rhombohedral LaAlO3 [R-3c], N on O's site next to a vacancy of O, charge +3, atom: Al with 4 O at 1.75 to 1.84 Å and 1 N at 1.87 Å, 1.9 Å from the defect by PBEsol ΔSCF on r2SCAN geometries (remark: such values missed their lab check, which had only other elements) => core-level Al 2p binding-energy shift (relative to the perfect crystal) -0.01 eV